Calculated properties

* Q³ α-cristobalite SiO$_2$(101) surface (4.9 SiOH nm⁻²), band of the O-H stretch of hydrogen-bonded OH bonded to Hf and Si (one mode per cell) at the reacting site before the step O-HfBr3* + NH3 → O-HfBr2(NH2)* + HBr (earlier: HfBr4 binds at O-H and loses Br as HBr), supercell cross-section 1.6 nm²: GGA-PBEsol average length of the stretching bonds 0.999 angstrom